DFT results

| compound | system | method | remark | mixing enthalpy ΔH_mix with respect to HfSTe and HfSSe in the same 2D structure [meV per atom] |
|---|---|---|---|---|
| Hf2S2TeSe | two-dimensional structure | rev-vdW-DF2 | doubtful: it includes the strain energy of another functional's geometry | 0.974 |